Calculated properties

SCAN+rVV10 predicts that the (001) surface of Ba2In2O5 (space group C2/m) (5.9 Å film) has a valence band maximum below the vacuum level of 5.2 eV.
HISS gives the MgCdZn<sub>2</sub>Te<sub>4</sub>(11-20) surface (space group P3m1) (film thickness 11.0 Å) a valence band maximum below the vacuum level of 6.2 eV.
rev-vdW-DF2 gives a 2D sheet of WMoS<sub>3</sub>Te (space group Cm) (2L) (remark: doubtful) a valence band maximum below the vacuum level of 6.1 eV.
PBEsol predicts that the K<sub>2</sub>PbSSe(010) surface (space group P2<sub>1</sub>/m) (film thickness 8.6 Å) has a valence band maximum below the vacuum level of 3.6 eV.
PBEsol gives the UTi<sub>2</sub>O<sub>6</sub>(010) surface (space group C2/m) (film thickness 5.6 Å) a valence band maximum below the vacuum level of 3.6 eV.
HSE06+D3 gives a 2D sheet of Sc<sub>2</sub>CF<sub>2</sub> (space group R-3m) (3L) a valence band maximum below the vacuum level of 5.4 eV.
LDA gives a 2D sheet of ZrBrCl (space group R3m) (layer count 1) (remark: doubtful) a valence band maximum below the vacuum level of 4.3 eV.
HSE06 predicts that a sheet of CrSeI (space group Pmmn) (3 layers) has a valence band maximum below the vacuum level of 6.0 eV.
BEEF-vdW predicts that the K<sub>2</sub>MgH<sub>4</sub>(001) surface (space group I4/mmm) (film thickness 20.1 Å) has a valence band maximum below the vacuum level of 3.9 eV.
HISS gives the Ga<sub>2</sub>PBi(110) surface (space group I-42d) (film thickness 6.2 Å) a valence band maximum below the vacuum level of 5.0 eV.
LDA predicts that the CsNaTe(100) surface (space group P4/nmm) (film thickness 13.1 Å) has a valence band maximum below the vacuum level of 4.0 eV.
r2SCAN predicts that the YSc<sub>2</sub>In<sub>2</sub>N<sub>5</sub>(110) surface (space group I4/mmm) (film thickness 9.3 Å) has a valence band maximum below the vacuum level of 3.9 eV.